Simulation summary

1. Y5P4S (I4/m, no. 87): HSE density of states within about 0.2 eV of the Fermi level 0.158 states/eV per atom
2. YTi2Ga2(100) surface (I4/mmm, no. 139), 8.0 Å thick film: r²SCAN density of states within about 0.2 eV of the Fermi level 0.733 states/eV per atom, spin polarisation near the Fermi level 24.43 %, largest spin moment on one atom 1.337 μB
3. Ru4RhAl5(110) surface (P4/mmm, no. 123), 8.4 Å thick film: HSE12s+SOC density of states within about 0.2 eV of the Fermi level 0.505 states/eV per atom
4. Mg4Rh3Cu (I4/mmm): HSE density of states within about 0.2 eV of the Fermi level 0.241 states/eV per atom
5. Ni3C(11-20) surface (P6322, no. 182), 6.8 Å thick film: r²SCAN density of states within about 0.2 eV of the Fermi level 0.714 states/eV per atom
6. LaSn, (001)-oriented slab, thickness ≈ 13 Å, Eu substituted for the outermost La: HSE density of states within about 0.2 eV of the Fermi level 0.524 states/eV per atom, spin polarisation near the Fermi level -39.32 %, largest spin moment on one atom 7.041 μB
7. Ti3MoC3(001) surface (Cmcm, no. 63), 6.4 Å thick film: r²SCAN density of states within about 0.2 eV of the Fermi level 0.358 states/eV per atom
8. CaRuGa2(100) surface (Pnma, no. 62), 11.0 Å thick film: HISS density of states within about 0.2 eV of the Fermi level 0.278 states/eV per atom
9. Sc4RuCo(100) surface (I422, no. 97), 9.4 Å thick film: N12 density of states within about 0.2 eV of the Fermi level 0.940 states/eV per atom
10. La6C2N (C2/m), (010) surface, 3.6 Å film: HSE density of states within about 0.2 eV of the Fermi level 0.869 states/eV per atom
11. SnMoSe3Te (Pm, no. 6): r2SCAN+rVV10 density of states within about 0.2 eV of the Fermi level 0.508 states/eV per atom
12. CoAl6Ge2(10-10) surface (P-62m, no. 189), 17.2 Å thick film: SOGGA density of states within about 0.2 eV of the Fermi level 0.305 states/eV per atom
13. α-Ta: r2SCAN+SOC density of states within about 0.2 eV of the Fermi level 1.311 states/eV per atom, mean Fermi velocity 5.917 10⁵ m/s
14. PdAgZn2(110) surface (P4/mmm, no. 123), 4.0 Å thick film: vdW-DF2 (remark: doubtful) density of states within about 0.2 eV of the Fermi level 0.320 states/eV per atom
15. CaLaCuGa, (110) film, about 10 Å thick, with Sr for the outermost Ca: vdW-DF density of states within about 0.2 eV of the Fermi level 0.632 states/eV per atom
16. ScCu2Si(001) surface (Cmcm, no. 63), 12.6 Å thick film: r2SCAN+D3(BJ)-ATM density of states within about 0.2 eV of the Fermi level 0.284 states/eV per atom